formula; symmetry; system; experimental value; functional; result
ordered ZrSe₀.₅S₂.₅; Pm; -; -; r²SCAN+rVV10; "theoretical density 4.06 g/cm^3; ΔE vs. competing phases 3 meV atom⁻¹; E_coh 5.17 eV atom⁻¹"
B1 CaTe; -; -; -; G0W0@r²SCAN (with r²SCAN's spin-orbit coupling added); "theoretical lowest direct G₀W₀ quasiparticle gap including SOC 4.14 eV; theoretical minimum direct gap minus fundamental gap from G0W0 with spin-orbit coupling 1.23 eV"
Rb₂Cd₃In; Pmma; -; -; r²SCAN; volume per atom 34 Å^3/atom
1T-LiTiS₂; -; -; -; r²SCAN; bulk modulus K 60 GPa
CuMg₂GaS₄; Pmn2₁; (1 1 0) face; -; r²SCAN; valence band maximum below the vacuum level 5.3 eV
TaPd₂; Immm; -; -; Ziman's formula (on r²SCAN's electron-phonon coupling, with PBEsol's spin-orbit correction); phonon-limited TCR at 300 K (r2SCAN, including any SOC correction) 0.351 % per K
LaZrSbO6; Pna21; (210) surface; -; r²SCAN; surface energy per unit area 1.1 J m⁻²
Ag₂ZnGeTe₄; I4̄; temperature: 600, bands: hse06, doping: 20; -; Boltzmann transport at a constant relaxation time (r²SCAN's bands fitted to HSE06's, with spin-orbit coupling); "CRTA Seebeck coefficient α at a p-type carrier density of 10²⁰ cm⁻³ and 600 K 164 uV/K; p-type conductivity mass at 600 K and a doping level of 10²⁰ cm⁻³ 0.51 m0; Fermi surface complexity factor at 600 K for a hole concentration of 10²⁰ cm⁻³ 1.8; (S²σ)_max for hole doping (CRTA, τ = 10 fs, T = 600 K) 16.3 μW/(cm K²); peak thermoelectric power factor (PF) for holes along the most favourable axis at 600 K with a constant relaxation time of 10 fs 16.7 μW/(cm K²); p-type PF_best/PF_worst at 600 K and the optimal doping for the best axis 1.1"
Sr₂Mn₃O₈; C2/m; -; -; r²SCAN; magnetization M 0.0 μ_B/atom
NdSb₂; Cmce; -; -; r²SCAN; bulk resistivity at room temperature 40 μΩ-cm
Ga2TeSe2; I41md; -; -; rev-vdW-DF2; magnetization M 0.0 μ_B/atom
Hf₂ZrC₂; R3̄m; (011̄8) face; -; r²SCAN; surface energy per unit area 1.9 J m⁻²
orthorhombic CaTiO₃; Pnma; -; band gap 3.6 eV (approximate); DD-r²SCANH; theoretical Eg 4.3 eV
Ti₅Si₃N; P6₃/mcm; -; -; r²SCAN; "shear modulus 130 GPa; tensile modulus 312 GPa"
ordered Cd₀.₅Zn₀.₅Te; I4̄2d; -; -; r²SCAN; volume per atom 32 Å^3/atom
Sc₂TaCo₃; Cmmm; -; -; r²SCAN+rVV10; volume per atom 15 Å^3/atom